Calculated properties

formula & symmetry & functional & remark & electron effective mass [electron masses] \\
\hline
SbFeO$_{3}$ & Pm, no. 6 & HSE06 & not the ground state; doubtful & 2.00 \\
GaAl2As3 & P31m & PBEsol & - & 0.10 \\
Rb$_{2}$AuLiSe$_{2}$ & C2/m, no. 12 & HSE06 & - & 0.40 \\
CsPb$_{2}$F$_{5}$ & I4/mmm, no. 139 & LDA (VWN) & - & 0.42 \\